First-principles data

With DFT-PBEsol, we obtain for the band of the Ge-H stretch of GeH2 bonded to two Si (the higher in wavenumber of 2 such; one mode per cell) at the reacting site before the step Cl* + H* → HCl(g) (with one atom from each of two neighbouring top atoms that aren't dimerised (GeH-Cl and GeH-H); each site atom also has an outer H) on Si(001)-2×1 with all other surface sites capped by H (2.4 nm² surface cell) (remark: not checked against measurements) a per-cell infrared absorption intensity for light polarized normal to the surface of 1.0 km/mol.